{"compound": "aluminium phosphate", "space_group": "I4̄", "method": "PBEsol", "length of lattice vector a [angstrom]": 5.036, "c-axis length [angstrom]": 7.408}
{"compound": "rock-salt VC", "space_group": "Fm-3m", "method": "PBEsol", "length of lattice vector a [angstrom]": 4.116, "observed": "a = 4.173 Å (B1)"}